DFT results

Compound & System & Theory & Remark & Result \\
\hline
reduced-density amorphous InGaZnO₄ (ρ = 4.75 g cm⁻³) & O atom (of those within 4 Å) whose 1s level changes most at an O vacancy (charge 0) & r²SCAN with half a core hole & such values missed their lab check; a learned potential made the glass; some sites aren't minima in HSE06; some sites include a lasting rearrangement of the glass & O K-edge NEXAFS centroid shift scatter (1σ, N = 32 sites) 0.21 eV; change in centroid energy of an atom's O K-edge absorption on introducing the defect, averaged over the 5 sites with a first coordination shell of 2 In and 1 Ga 0.06 eV; change in centroid energy of an atom's O K-edge absorption on introducing the defect, averaged over the 5 sites with a first coordination shell of 2 In and 1 Zn -0.01 eV; O K-edge XAS centroid shift versus the same atom in the defect-free cell, averaged over 6 sites with 1 In, 1 Ga and 1 Zn neighbours -0.15 eV \\
amorphous InGaZnO_x (In/Ga/Zn molar ratio 10/1/1) & hydroxyl's O at interstitial H (charge +1) & r²SCAN with half a core hole & such values missed their lab check; a learned potential made the glass; some sites aren't minima in HSE06; some sites include a lasting rearrangement of the glass & O K-edge NEXAFS centroid shift scatter (1σ, N = 28 sites) 0.22 eV; ΔE_centroid(O K-edge), defect minus pristine at the same atom, mean of 6 sites bonded to 2 In 1.51 eV; change in centroid energy of an atom's O K-edge absorption on introducing the defect, averaged over the 7 sites with a first coordination shell of 2 In and 1 Zn 1.48 eV; ΔE_centroid(O K-edge), defect minus pristine at the same atom, mean of 13 sites bonded to 3 In 1.48 eV \\